Formula, Symmetry, System, Functional, Mean outward shift of the defect site's first shell of neighbours [Å], Largest shift of a host atom [Å]
Zn2SeS, P-4m2, "neutral Se vacancy, 32-atom cell", DFT-r2SCAN, -0.169, 0.695
TaWMo5P7, #156, "neutral point defect V_Mo (site 4 of 5), 42-atom host supercell", DFT-PBE, -0.072, 0.076
Sb4SeTe5, #2, "neutral point defect V_Te (site 2 of 3), 30-atom host supercell", PBE+D3(BJ), -0.174, 0.361
Rb4MoS4, #215, "neutral point defect S_Mo, 36-atom host supercell", DFT-PBEsol, 0.600, 0.884
In4AlPAs4, #8, "neutral point defect V_In (site 1 of 4), 30-atom host supercell", DFT-r2SCAN, -0.276, 0.382
InGaAl2O6, R3, "neutral Al vacancy (site 2 of 2), 40-atom cell", DFT-PBEsol, 0.213, 0.360
InAlP2, P3m1, "neutral Al vacancy (site 1 of 2), 32-atom cell", DFT-PBE, 0.065, 0.122
Li2Fe2PAs, #35, "neutral point defect Fe_P, biaxially strained by +1% in the (110) plane, cell of 24 atoms", DFT-PBEsol, -0.012, 0.158
zinc-blende InSb, F-43m, "neutral In vacancy, 32-atom cell", DFT-r2SCAN, -0.393, 0.393
SrCo2P2, #139, "neutral point defect V_Co, 25-atom host supercell", DFT-PBEsol, -0.177, 0.184
Au3Cu3Sn2, Amm2, "neutral Au-on-Cu antisite (11-fold site), 32-atom cell", DFT (LDA), 0.076, 0.369
TiMo3S4Te4, #156, "neutral point defect V_Te (site 1 of 4), 36-atom host supercell", PBE+D3(BJ), 0.286, 1.373